{"compound": "silver hafnium titanium sulfide (AgHfTi2S6)", "space_group": "P-31m", "method": "DFT (r2SCAN)", "volume [Å3/atom]": 20.2}
{"compound": "HgCd3Ge2Si2P8", "space_group": "P-4", "method": "DFT (r2SCAN)", "volume [Å3/atom]": 21.8}